Calculated properties

At the DFT-r2SCAN level, Ca2ScRuO6 in P2_1/c shows a maximum atomic magnetic moment μ_max of 1.57 μB, a magnetisation μ_0M of 0.00 T and a ferromagnetic stabilization energy relative to the lowest competing magnetic order of -40 meV per magnetic atom.

According to DFT-r2SCAN, orthorhombic GdInO3 has a maximum atomic magnetic moment μ_max of 6.85 μB, a magnetisation μ_0M of 0.00 T and a ferromagnetic stabilization energy relative to the lowest competing magnetic order of -1 meV per magnetic atom.